Sc4Ti4SiGe3 (space group I4mm) by MS-PBEl (remark: doubtful: it includes the strain energy of another functional's geometry) -> energy of mixing from ScTiSi and ScTiGe in the P4/nmm structure 0.116 meV/atom
Sc2Ti2SiGe (space group Imma) by WC (remark: doubtful: it includes the strain energy of another functional's geometry) -> energy of mixing from ScTiSi and ScTiGe in the P4/nmm structure 0.024 meV/atom